WC gives InAu3 [Fm-3m] a density of states N(E) averaged over approximately E_F ± 0.4 eV of 0.286 states/eV per atom.
r2SCAN meta-GGA gives an As(P)× center (site 3 of 3) in monoclinic AsIn6P5 [C2, no. 5] (36-atom supercell, elemental reference states) a formation enthalpy of 0.0 eV.
DFT-LDA gives rhombohedral Co3Fe2 [R-3m, no. 166] a mean atomic volume of 10 A^3/atom.
AM05 gives a V(Au)× center (next to 10 Au and 2 Pt) in orthorhombic Au3Pt [Pmmm, no. 47] (supercell of 32 atoms, under platinum-rich conditions) (remark: doubtful: it includes the strain energy of another functional's geometry) a formation enthalpy of 1.6 eV.
r2SCAN meta-GGA predicts that orthorhombic Ag2Al6Co6Cu [Fmmm, no. 69] has a magnetic moment of 0.5 μ_B/atom.
DFT (PBEsol) gives Ga substituting for Zn in HfIr2Zn [Fm-3m] (1 in 8) (remark: doubtful) a substitution energy E_sub of -0.1 eV.
DFT (PBEsol) predicts that a Si(Ni)× center (next to 10 Ni and 2 Si) in tetragonal Ni8Si [I4/mmm, no. 139] (supercell of 27 atoms, under nickel-rich conditions) has a formation enthalpy of 0.3 eV.
MS-B86bl predicts that tetragonal CrMnTa2V2 [P4mm, no. 99] has a density of states N(E) averaged over approximately E_F ± 0.4 eV of 0.802 states/eV per atom.